DFT results

According to DFT (r2SCAN), PtAuZn2 in No. 139 has a width of hyperbolic range of 0.00 eV and a mean interband ε2 from 800 to 2500 nm of 18.
At the r2SCAN shifted to the HSE06 gap level, monazite-type TbPO4 shows a refractive index at 589 nm (along b) of 1.77, a refractive index at 589 nm (perpendicular to the ab plane) of 1.78 and a refractive index at 589 nm (along a) of 1.82. In experiments on TbPO4 (I41/amd), the refractive index is 1.677 (at 589 nm, in the basal plane).